Calculated properties

compound & space group & case & method & isotropic ¹⁷O hyperfine coupling a [MHz] & axial ¹⁷O hyperfine coupling b (A∥ = a + 2b) [MHz] & quadrupole coupling eQVzz/h of ¹⁷O [MHz] & net spin on the atom (in its Voronoi cell) [electrons] \\
\hline
α-quartz SiO2 & P3221 & C on Si's site next to N on O's site, charge 0, spin 1/2, about C1 symmetry, nucleus: O with 1 C at 1.39 Å and 1 Si at 1.64 Å, 2.29 Å from the atom with the most spin & DD-PBE0 on HSE06 geometries & -4.40 & -5.73 & -10.5 & 0.027 \\